Simulation summary

r2SCAN gives hexagonal titanium diboride an electronic density of states near the Fermi level (within about 0.4 eV) of 0.118 states/eV per atom.
LDA gives MoNb in Pm-3m (1:1 superlattice) a calculated bandgap energy of 0.00 eV.